DFT results

LAK on r²SCAN geometries gives an O atom (bonded to 1 Ga and 3 Zn at 1.90 to 2.08 Å) in InGaZnO4 in the amorphous state (melt-quench model no. 3, without defects) (remark: such values missed their lab check; a learned potential made the glass) a ¹⁷O QCC (C_Q) of -3.25 MHz.